Calculated properties

We ran rev-vdW-DF2 on SiBrCH3 on the Si/Ti-terminated C54 TiSi2(131) surface (a < b < c setting) (remark: some starts fell apart, so it may be short-lived) and found that its shortest bond from adsorbate Si to surface Ti is 2.40 Å, its shortest bond from adsorbate Si to surface Si is 2.45 Å, its shortest bond from adsorbate Br to surface Ti is 2.52 Å, its C-H bond length within the adsorbate is 1.10 Å, its C-Si bond length within the adsorbate is 1.89 Å and its Si-Br bond length within the adsorbate is 2.66 Å.